{"formula": "HCOO adsorbed on Ru(10-15) precovered with 2.2 tmm per nm²", "case": "1.35 nm² cell, tmm: trimethylenemethane", "xc": "rev-vdW-DF2", "remark": "the layer has a lower arrangement that the search missed; the search may have missed a lower arrangement of the layer", "net Bader charge on the adsorbate [e]": -0.63, "highest harmonic wavenumber of the adsorbate [cm-1]": 2945}
{"formula": "N-terminated ε-TaN(10-11) slab with O in a subsurface interstitial position", "case": "weakest-bound O at 4.8 atoms/nm² (4/cell), most stable subsurface site at depth ≤ 2.15 Å, others still adsorbed", "xc": "rev-vdW-DF2", "remark": "this method missed its lab check on pure metals; metastable, as a structure with another adatom moved lies lower", "energy relative to O on the surface [eV]": 1.53}
{"formula": "initially bare monoclinic ZrO2(-111), after adsorbing 6.8 HBr per nm²", "case": "reaction HBr(g) → HBr(surface, split or whole), 1.33 nm² cell", "xc": "RPBE//r2SCAN+rVV10", "remark": "not checked against measurements; a rebuilt layer, which a real surface needn't reach", "mean reaction energy (from 5.3 per nm² up to this coverage) [eV]": 0.48}
{"formula": "HfNI* → HfI* + N* on the Hf/N-terminated HfN(100) surface", "xc": "harmonic transition-state theory on rev-vdW-DF2", "remark": "this method missed its lab check on barriers", "log10 of the forward rate constant in s⁻¹ (200 °C)": -25.3, "log10 of the forward rate constant in s⁻¹ (300 °C)": -18.8, "log10 of the forward rate constant in s⁻¹ (400 °C)": -14.2, "log10 of the backward rate constant in s⁻¹ (300 °C, per site at unit coverages)": 6.6}
{"formula": "t-ZrO2 (101) slab in vacuum (P42/nmc, 6 cation layers)", "case": "indexed on a 3.6 × 3.6 × 5.2 Å cell, with 2 H2O taken up on each face, doped with 1 Ge for Zr per 45 Å² cell, dopants in the middle layers", "xc": "r2SCAN+rVV10", "remark": "not checked against measurements", "mean change on doping in the bond vectors of cation layer 1 (counted from the surface, mean of both faces) [Å]": 0.04, "mean change on doping in the bond vectors of cation layer 2 (counted from the surface, mean of both faces) [Å]": 0.08, "mean change on doping in the bond vectors of cation layer 3 (counted from the surface, mean of both faces) [Å]": 0.17}
{"formula": "α-quartz SiO2", "sg": "P3221", "case": "Mg on Si's site next to interstitial Li, charge +1, spin 1, about C2 symmetry, nucleus: Mg with 4 O at 1.87 to 1.96 Å and 1 Li at 2.58 Å, part of the defect, 1.96 Å from the atom with the most spin", "xc": "DD-PBE0 on HSE06 geometries", "remark": "the ground state is unsure; the isotropic part lacks core polarization", "isotropic ²⁵Mg hyperfine coupling a [MHz]": 3.50, "axial ²⁵Mg hyperfine coupling b (A∥ = a + 2b) [MHz]": -0.12}
{"formula": "metathesis reaction AlH2Cl + SiH4 → AlH3 + SiH3Cl in the gas phase", "xc": "PBE0-D3(BJ)//ωB97X-D3(BJ)", "remark": "not checked against measurements", "reaction enthalpy at 298 K [kJ/mol]": 76.4}
{"formula": "4H-SiC", "sg": "P63mc, no. 186", "case": "molybdenum atom occupying a silicon lattice site, 4H polytype, charge -1, spin 3/2, on the quasi-cubic site of Si, about Cs symmetry, nucleus: Si with 4 C at 1.85 to 1.89 Å, 3.11 Å from the atom with the most spin, mean of 2 alike", "xc": "DD-PBE0 on HSE06 geometries", "net spin on the atom (in its Voronoi cell) [electrons]": 0.033}
{"formula": "first transition state for Si-O bond breaking in aqueous etching of SiO2 (cluster model Si(OH)2F-OSi(OH)3, H2O attack assisted by HF)", "case": "3 further explicit waters, etchant at 1 mol/L, associative path; at this point: Si-O forms and H transfer", "xc": "B3LYP-D4/C-PCM", "Si-O distance (bond to the leaving group) [Å]": 1.655, "magnitude of the imaginary frequency [cm-1]": 119, "Si-O distance (forming bond) [Å]": 1.875, "angle between the forming bond and the bond to the leaving group [degrees]": 91}
{"formula": "gas-phase dissociative ionization e⁻ + Pt(MeCp)Me2(NH2) → PtMe2(NH2)⁺ + MeCp + 2 e⁻", "xc": "B2GP-PLYP-D3(BJ)//ωB97X-D3(BJ)", "remark": "not checked against measurements", "thermochemical threshold energy at 0 K [eV]": 10.03}
{"formula": "a-In–Ga–Zn–O with cation ratio In:Ga:Zn = 1:4:1", "case": "Ga atom (bonded to 4 O; 2.92 Å from the defect) at an O vacancy (charge +2; the missing O was bonded to 1 In, 1 Ga and 1 Zn; nearest metals Ga at 2.4 Å, Zn at 2.6 Å, In at 2.6 Å, Ga at 2.8 Å and Ga at 2.9 Å)", "xc": "r²SCAN", "remark": "not checked against measurements; a learned potential made the glass; without the cell's charged background, about 0.2 eV higher per unit of positive charge; with the core hole its sign may differ", "initial-state Ga 1s binding-energy shift (relative to its element's mean in the defect-free film) [eV]": 0.08, "initial-state Ga 1s binding-energy shift (relative to the same atom without the defect) [eV]": 0.29}
{"formula": "Al(CH3)F2 adsorbed on the (100) facet of NiAl with Al as the terminating layer", "xc": "rev-vdW-DF2", "shortest bond from adsorbate Al to surface Al [Å]": 2.83, "shortest bond from adsorbate F to surface Al [Å]": 1.83, "Al-C bond length within the adsorbate [Å]": 1.95, "C-H bond length within the adsorbate [Å]": 1.10, "Al-F bond length within the adsorbate [Å]": 1.88}
{"formula": "Ga3AlP4", "sg": "P-43m", "case": "Pd on Al's site, an ordered alloy", "xc": "DD-RSH-CAM", "remark": "a charge may not be stable", "lowest stable charge [e]": -3}
{"formula": "bare Pd(111)", "case": "N atom (in C6H18N3Ti; bonded to 2 C and Ti) of the adsorbed product of the step Ti(NMe2)4 → Ti(NMe2)3* + NMe2*, coverage 0.95 per nm²", "xc": "PBEsol ΔSCF on r2SCAN+rVV10 geometries", "remark": "not checked against measurements; the product may have lower forms", "core-level N 1s binding-energy shift (relative to N bonded to 2 C and Ti in gaseous Ti(NMe2)4, after adding the adsorbate-free surface's work function) [eV]": 0.27}
{"formula": "bare monoclinic HfO2(001)", "case": "C atom (in C4F4; bonded to 2 C, and to Hf of the surface) of reacted hexafluorobutadiene (split into C4F4 (on Hf and O) and 2 × F (on Hf)), coverage 0.95 per nm²", "xc": "HSE06 ΔSCF on r2SCAN+rVV10 geometries", "remark": "not checked against measurements; the surface is metastable, as it has a lower form; other products may be lower; less sure, as electrons probably drifted into a level that the hole pulls down", "core-level C 1s binding-energy shift (relative to C bonded to 2 C and F in gaseous C4F6) [eV]": -4.05}
{"formula": "elementary step CCCCC* → CCC* + C2* over Al/Cu-terminated CuAl2(101) (θ phase)", "xc": "optB88-vdW//rev-vdW-DF2", "remark": "not checked against measurements; the surface itself rearranges", "reaction energy (each species adsorbed separately) [eV]": 0.20}
{"formula": "fluorinated wurtzite ZnO(10-10) with 11.9 F/nm²", "case": "ligand transfer F* + CH3COCl → Cl* + CH3COF, which hands Cl to a top Zn atom (originally bonded to 4 F and 1 O), surface unit cell of 1.34 nm²", "xc": "r2SCAN+rVV10", "remark": "not checked against measurements; the surface is metastable, as it has a lower form", "reaction energy (from the separated reactants to the separated products) [eV]": -0.71, "reaction energy (from the separated reactants to the adsorbed products, before desorption) [eV]": -1.13, "desorption energy of the gaseous product [eV]": 0.42}
{"formula": "Mo(110)-(2×1)-O (θ = 1/2, 3-fold hollow sites)", "case": "surface Mo atom (bonded to 2 O and 10 Mo, and to N of the adsorbate; 0.9 Å below the adsorbate-free surface's top heavy atom) beside reacted Hf(NEt2)4 (split into C12H30HfN3 (on O) and C4H10N (on Mo)), adsorbed at an areal density of 0.55/nm²", "xc": "r2SCAN ΔSCF on r2SCAN+rVV10 geometries", "remark": "its lab check passed, but had no case like this; other products may be lower", "core-level Mo 3d5/2 binding energy (from the Fermi level, calibrated to one measured line) [eV]": 228.32, "core-level Mo 3d5/2 binding-energy shift (relative to the substrate's own line) [eV]": 0.42, "initial-state part of the Mo 3d5/2 shift (relative to the substrate's own line) [eV]": 0.49, "final-state (screening) part of the Mo 3d5/2 shift (relative to the substrate's own line) [eV]": -0.07}
{"formula": "ZrHfO4", "sg": "Cmmm, no. 65", "case": "lanthanum atom occupying a zirconium lattice site", "xc": "r2SCAN with HSE06 band edges + a polaron self-interaction correction", "remark": "less sure for a partly filled d or f shell; the carriers may be the host's own; a charge may not be stable; the host's gap may be too narrow; this method missed its lab check", "transition level above valence band (+1/0) [eV]": 0.49, "transition level below conduction band (+1/0) [eV]": 4.81}
{"formula": "clean TiO2 anatase (101)", "case": "ordered monolayer of the phosphonic acid C12H24F3O3P (R-PO(OH)2 → RPO3H* + H*, R = 12,12,12-trifluorododecyl, H* on a surface anion), molecular coverage 3.45 nm⁻², 2 per periodic cell", "xc": "optB88-vdW on rev-vdW-DF2 geometries", "remark": "this kind of calculation missed its lab check; such changes were mostly too negative", "change in work function on coating (the step in the vacuum level, with no band bending) [eV]": -0.01}
{"formula": "a-In-Zn-O (cation ratio In:Zn = 1:1)", "case": "Zn atom (bonded to 4 O; 3.94 Å from the defect) at an O vacancy holding two H (charge +2; as one H on metal and a hydroxyl; the missing O was bonded to 3 In; nearest metals In at 1.9 Å, In at 2.3 Å, In at 2.7 Å, Zn at 3.3 Å and Zn at 3.4 Å)", "xc": "r²SCAN", "remark": "such values missed their lab check; a learned potential made the glass; includes a lasting rearrangement of the glass", "quadrupole coupling C_Q of ⁶⁷Zn [MHz]": 35.1, "field-gradient asymmetry η": 0.21}
{"formula": "an O vacancy with added 2 F near the interface of amorphous Hf0.5Zr0.5O2 on amorphous SiO2", "case": "1.2 Å into the amorphous Hf0.5Zr0.5O2 from interface 1", "xc": "r²SCAN", "remark": "one site in one model; a nearby site is lower; a lower state of another sort isn't counted; a lower structure may be missing; includes a wider rearrangement of the stack; not checked against measurements", "binding energy (positive if bound) relative to 2 free F atoms (Fermi level at the VBM of amorphous Hf0.5Zr0.5O2) [eV]": 6.34, "binding energy (positive if bound) relative to 2 free F atoms (Fermi level at mid-gap of amorphous Hf0.5Zr0.5O2) [eV]": 10.56}
{"formula": "otherwise H-covered Si(001)-2×1", "case": "reaction B(CH3)3(g) → B(CH3)2* + CH3* (dissociative adsorption) at neighbouring atoms of two dimers in one row (bare Si and bare Si), 2.36 nm² cell", "xc": "RPBE//r2SCAN+rVV10", "remark": "r2SCAN+rVV10 missed its lab check on barriers", "activation barrier (from the adsorbed state) [eV]": 0.22, "transition-state energy (relative to the separated reactants) [eV]": 0.38, "reverse barrier [eV]": 1.97, "overall barrier (largest rise from any state to a later one) [eV]": 0.38}
{"formula": "β-Si3N4(0001) with 6.0 NH2 and 6.0 NH per nm²", "case": "reaction N-H* + Si2H6 → N-SiH2(SiH3)* + H2 (first ligand exchange), 1.50 nm² cell", "xc": "HSE06-D3(BJ)//r2SCAN+rVV10", "lowest unoccupied level of the slab (after the step, with any gaseous product gone, relative to vacuum) [eV]": -0.85}